B4 zinc oxide, complex of a copper dopant on a zinc site and a gallium dopant on a zinc site (Cu_Zn–Ga_Zn), net charge 0 e / r2SCAN (remark: such values missed their lab check, which had only other elements) / initial-state Zn 2p core-level binding energy shift relative to the pristine crystal for an atom 4.3 Å from the defect center 0.22 eV / initial-state Zn 2p core-level binding energy shift relative to the pristine crystal for an atom 4.4 Å from the defect center 0.22 eV / initial-state Zn 2p core-level binding energy shift relative to the pristine crystal for an atom 4.5 Å from the defect center 0.21 eV / initial-state Zn 2p core-level binding energy shift relative to the pristine crystal for an atom 4.7 Å from the defect center -0.10 eV / initial-state Zn 2p core-level binding energy shift relative to the pristine crystal for an atom 5.1 Å from the defect center 0.21 eV